First-principles data

* Cd2HgS2Te (I-4m2), P substituting for Te, 1 in 5: DD-r²SCANH calculated widest gap near the Fermi level 0.483 eV, largest spin moment on one atom 0.150 μB
* SiO₂ (silica) (P1̄, #2): r²SCAN0 calculated widest gap near the Fermi level 8.908 eV, calculated gap between filled and empty levels 8.908 eV; vs experimental value: SiO2 (quartz, P3121): band gap 9.0 eV (approximate)
* ScInO₃ (R3, #146): r²SCAN+rVV10 calculated widest gap near the Fermi level 3.610 eV, calculated gap between filled and empty levels 3.610 eV
* Al₅P₂Sb₃ (I4̄m2, #119): PBEsol+D3(BJ) calculated widest gap near the Fermi level 0.654 eV, calculated gap between filled and empty levels 0.654 eV